Computed values

| Crystal | Symmetry | System | Theory | Remark | Result |
|---|---|---|---|---|---|
| BaMg6Ag3Au | P-6m2 | - | PET-OMAD-S (machine-learned potential) | - | cell volume per atom 22.0 Å³/atom |
| CaLaFeSnO₆ | Pc | Cl atom occupying an O lattice site (site 6 of 6), 1/24 substitution | r2SCAN+rVV10 | not the ground state | total magnetization of the cell 19 Bohr magnetons; highest spin moment of any atom 4.025 Bohr magnetons |
| La₂PdCuGe₂ | P-6m2 | - | r2SCAN+SOC | - | DOS within ~0.4 eV of EF 0.533 states/eV per atom |
| Sr₂OTe (1 1 0) surface | Cmcm | 8.1 Å thick | r2SCAN+D3(BJ)-ATM | - | theoretical band-gap energy 2.53 eV |
| CeAl | Cmcm | - | HSE12 | - | theoretical band-gap energy 0.00 eV |
| matlockite-type TbOCl (1 0 0) surface | - | 3.9 Å thick | GGA-PBEsol | - | surface energy 0.40 J m-2 |
| PbAt2 | Cmc21 | - | HSE06 | - | theoretical band-gap energy 2.14 eV |
| HfZr₂Ru₃ | P-3m1 | - | r2SCAN+rVV10+SOC | doubtful: it includes the strain energy of another functional's geometry | formation energy per atom -0.78 eV per atom |
| ordered ScAs₀.₅Sb₀.₅ | P4/mmm | - | PET-OMat-S (machine-learned potential) | - | elastic constant C44 26.67 GPa; Poisson's ratio (Hill) 0.268; polycrystalline longitudinal elastic wave velocity vl 4.942 km s⁻¹; transverse wave speed cT in a polycrystalline solid 2.782 km s⁻¹; Debye temperature derived from elastic moduli 323.1 K |
| Hf₂ZrVS₈ | P2/m | N atom occupying a S lattice site (next to 2 Hf and 1 V), 1/16 substitution | r2SCAN+D3(BJ) | - | unit-cell parameter a 6.189 Å; cell parameter along the b axis 3.549 Å; unit-cell parameter c 11.54 Å; mean distance between the dopant and its 3 nearest neighbours 2.041 Å; relative change in volume per atom -0.831 % |
| Sr₂AuAl₇ | P4mm | - | r²SCAN | - | DOS within ~0.4 eV of EF 0.281 states/eV per atom |
| ZrWCoSi2 | I-4m2 | - | GGA-PBEsol | - | unit-cell parameter a 3.731 Å; unit-cell parameter c 10.72 Å; crystallographic density Dx 8.683 g/cm^3; mean distance to the closest neighbouring atom 2.461 Å; separation of the closest pair of atoms 2.301 Å |
| YbCo₂ | Fd-3m | Ti atom occupying an Yb lattice site, 25% Ti substitution | PBEsol+SOC | 4f moments left out | DOS within ~0.4 eV of EF 1.288 states/eV per atom; total magnetization of the cell 4.23 Bohr magnetons; highest spin moment of any atom 0.701 Bohr magnetons; maximum on-site orbital magnetic moment (absolute value) 0.060 Bohr magnetons |
| Mo2AlC | R3m | (11-20) surface, 7.5 Å film | GGA-PBEsol | - | E_vac − EF 4.08 eV |
| Pt₄In₇Fe | Immm | close dopant pair | HSE06 | doubtful: it includes the strain energy of another functional's geometry | energy change ΔE on forming the pair from isolated defects -0.341 eV |
| Ga₄As₃Bi | P-43m | Sn atom occupying a Bi lattice site, 1/4 substitution | r2SCAN+SOC | doubtful | substitution energy 0.24 eV |